compound, space group, system, functional, remark, result
Mg3YPd4, P4/mmm, -, mBEEF, -, density of states within about 0.4 eV of the Fermi level 0.375 states/eV per atom
Zr3Co2PdAl3, P-62m, "(10-10) surface, slab thickness = 18.0 Å", OFR2, doubtful: it includes the strain energy of another functional's geometry, surface energy 2.25 J/m2
Sr2ZnGa4Ge3, P-4m2, "neutral Zn interstitial, 40-atom cell", HSEsol, -, density of states within about 0.4 eV of the Fermi level 0.267 states/eV per atom
Pt2Al3, P-3m1, "Na substituting for Al (6-fold site), 1 in 18", AM05, doubtful: it includes the strain energy of another functional's geometry, substitution energy 2.38 eV
Lu2O2Se, P-3m1, "(11-20) surface, slab thickness = 7.4 Å", r2SCAN meta-GGA, -, surface energy 1.23 J/m2
Y2BiTe, R-3m, -, SG4, doubtful: it includes the strain energy of another functional's geometry, formation energy -1.16 eV/atom
VNb4O12, P1, -, DFT (PBEsol), -, lattice constant a 5.061 Å; lattice constant b 5.527 Å; lattice constant c 7.642 Å
BaSrCa4P4, C2/m, -, B3LYP, -, computed band gap 2.80 eV
Li2CN2, I4/mmm, "(100) surface, slab thickness = 5.5 Å", r2SCAN meta-GGA, -, ionization potential 5.02 eV
KGaSe2, C2/c, -, optB88-vdW, -, electron effective mass 0.24 m_e
SrCaO2, P4/mmm, "neutral oxygen vacancy (V_O) (next to 4 Ca and 2 Sr), periodic cell with 32 atoms", r2SCAN meta-GGA, -, mean outward shift of the defect site's first shell of neighbours 0.072 Å; largest shift of a host atom 0.108 Å
CuAlGe, F-43m, "(110) surface, slab thickness = 8.1 Å", r2SCAN meta-GGA, -, mean distance to the nearest neighbour 2.461 Å; distance between the film's outermost nuclei 6.159 Å; shortest distance between two atoms 2.411 Å
PtTeSe4, P-1, "sheet, 3 layers", DFT-LDA, -, electron affinity 5.09 eV
VSe2, R3m, "free-standing 2D crystal, 1-layer-thick film", r2SCAN+D3(BJ), -, cleavage energy 0.44 J/m2
Pt2CuAl, I4/mmm, "(100) surface, slab thickness = 6.0 Å", r2SCAN meta-GGA, -, density of states within about 0.2 eV of the Fermi level 0.348 states/eV per atom
MgZrRh, Pnma, -, r2SCAN meta-GGA, -, lattice constant a 5.609 Å; lattice constant b 4.732 Å; lattice constant c 8.211 Å; density 6.657 g/cm³; mean distance to the nearest neighbour 2.667 Å; shortest distance between two atoms 2.666 Å
Ti3SiO8, Cm, "neutral Ti vacancy (4-fold site), 36-atom cell", r2SCAN meta-GGA, -, net spin moment of the cell 4 μB; largest spin moment on one atom 1.253 μB
TiPtS4, P-3m1, "Al substituting for Pt, 1 in 6", rVV10, -, substitution energy -1.50 eV
Pd4Au3Sn2, C2/m, "(010) surface, slab thickness = 8.3 Å", WC, doubtful: it includes the strain energy of another functional's geometry, surface energy 1.36 J/m2
MgCd2Se3, P-3m1, "(10-10) surface, slab thickness = 3.4 Å", HSE06 hybrid DFT, -, surface energy 0.37 J/m2
Y5PtTe4, Fmmm, "lutetium replacing yttrium (Lu_Y) (next to 6 Te), substitution level 1/15", optB88-vdW, doubtful: it includes the strain energy of another functional's geometry, substitution energy 0.53 eV
NaZnAsO4, I-4, "(100) surface, slab thickness = 5.1 Å", DFT-LDA, -, electron affinity 3.09 eV
AgIn2SbTe2, Cmc21, "(010) surface, slab thickness = 11.8 Å", HISS, -, computed smallest direct gap 1.487 eV
CaNiIn4, Cmcm, -, HISS, -, density of states within about 0.4 eV of the Fermi level 0.298 states/eV per atom
KAs2, C2/m, "(010) surface, slab thickness = 10.9 Å", HSE06 hybrid DFT, -, ionization potential 3.65 eV
Ti6ZnBi, P-6m2, "neutral titanium vacancy (V_Ti) (site 2 of 2), periodic cell with 24 atoms", DFT (PBEsol), -, density of states within about 0.4 eV of the Fermi level 1.231 states/eV per atom
alpha-TiAu, -, "(100) surface, slab thickness = 9.9 Å", r2SCAN+SOC, -, density of states within about 0.2 eV of the Fermi level 0.765 states/eV per atom
NaAuSe2, P21/c, "(010) surface, 4.2 Å film", r2SCAN meta-GGA, -, mean distance to the nearest neighbour 2.532 Å; distance between the film's outermost nuclei 4.150 Å; shortest distance between two atoms 2.421 Å
SrZnF4, C2/c, "potassium replacing strontium (K_Sr), substitution level 1/4", PBEsol+D3, -, net spin moment of the cell 0.995 μB; largest spin moment on one atom 0.071 μB
9R-BaRuO3, R-3m, "Al substituting for Ru (site 1 of 2), 1 in 6", rev-vdW-DF2, -, density of states within about 0.4 eV of the Fermi level 0.569 states/eV per atom
Sc3RhCo2Ge3, Amm2, "(010) surface, 22.1 Å film", DFT (PBEsol), -, density of states within about 0.2 eV of the Fermi level 0.671 states/eV per atom
BaMg2AgZn, I4mm, "(100) surface, slab thickness = 9.1 Å", MS0, -, work function 3.11 eV